| Compound | Symmetry | Theory | Remark | ΔHf [eV per atom] |
|---|---|---|---|---|
| TiAuZn2 | Fm-3m | RPA@r2SCAN | - | -0.2 |
| Sc3AgAl3Ge2 | P-62m | r²SCAN | - | -0.6 |
| RbLiZnO2 (rubidium lithium zinc oxide) | I-4m2, #119 | SevenNet-0 (machine-learned potential) | - | -1.5 |
| Ag3Si (silver silicide) | Cmmm, #65 | GGA-PBEsol | - | 0.1 |
| TaRhGe | F-43m | GGA-PBEsol | - | -0.6 |
| hexagonal ZrP | - | r²SCAN | - | -1.6 |
| ZnTlAsSe | R3m | r²SCAN | - | -0.3 |
| LiAuTe (lithium gold telluride) | F-43m, #216 | PET-MAD-S 1.6 (machine-learned potential) | - | -0.6 |
| ScRuGa intermetallic | P-62m, #189 | r²SCAN | - | -0.7 |
| Zn6S5Se | C2/m, #12 | r²SCAN | - | -0.7 |
| PdPt3Al8 intermetallic | Pm-3m, #221 | r²SCAN | - | -0.9 |
| Hg3CdSe4 (mercury cadmium selenide) | R3m, #160 | r²SCAN | - | -0.4 |
| HfTaCu intermetallic | I4mm, #107 | GGA-PBEsol | - | 0.1 |
| MgYPt4 intermetallic | F-43m, #216 | mBEEF | - | -1.1 |
| YIn4As5 (yttrium indium arsenide) | I-4m2, #119 | HSE | - | -0.5 |
| LuSr2AsO6 | C2/m, #12 | AM05 | - | -2.7 |
| TiAlTa2C4 (titanium aluminum tantalum carbide) | P2/m, #10 | r²SCAN | - | -0.6 |
| Pb4MgTe4Se | C2/m, #12 | LDA | - | -0.5 |
| PtNi2Zn intermetallic | I-4m2, #119 | r2SCAN+rVV10 | doubtful: it includes the strain energy of another functional's geometry | -0.3 |
| Zn3HgTe3S | Cm, #8 | GGA-PBEsol | - | -0.4 |
| Ti4IrZn3 | P4/mmm | PET-OMat-S (machine-learned potential) | - | -0.4 |
| Nb6CN5 | P-3m1, #164 | r²SCAN | - | -1.1 |
| Ge5SSe2Te2 | Cm, #8 | PET-MAD-S 1.6 (machine-learned potential) | - | -0.1 |
| NaNbO2 | R3m | vdW-DF-cx | - | -2.4 |